Calculated properties

thermal ALD Ir on Ir(111) (pulse sequence Ir(EtCp)(CO)2 → HI → H2), doses: 10 Pa for 2 s then 100 Pa for 10 s then 100 Pa for 10 s, with 5 s purges by a mean-field microkinetic model on r²SCAN+rVV10//rev-vdW-DF2 (worse than guessing on published processes) (remark: this model missed its lab check; the precursor already loosens a ligand as it lands; the model has no sink for the precursor's carbon, so any that stays limits growth; no sign that the precursor is stable; near this end, may be a numerical spike) -> high-temperature end of the ALD window for a scan from 50 to 400 °C 400 °C